DFT results

Formula  Symmetry  Case  Functional  Calculated E$_{g}$ [eV]
F$_{6}$LaNaRb$_{2}$(100) slab  I4/m  t$_{film}$ = 9.5 Å  HSE06  6.43